formula	method	remark	log₁₀ of the forward rate constant kf (s⁻¹) at 200 °C	log₁₀ of the forward rate constant kf (s⁻¹) at 300 °C	log₁₀ of the forward rate constant kf (s⁻¹) at 400 °C	log10(k_rev/s⁻¹) at 300 °C, per site at unit coverages
dissociation of adsorbed BO into adsorbed B and O on Si-terminated CoSi2(111)	harmonic transition-state theory on optB88-vdW//rev-vdW-DF2	the same calculation in rev-vdW-DF2 missed its lab check on barriers; only an estimate, as no saddle converged	-9.1	-5.6	-3.1	9.9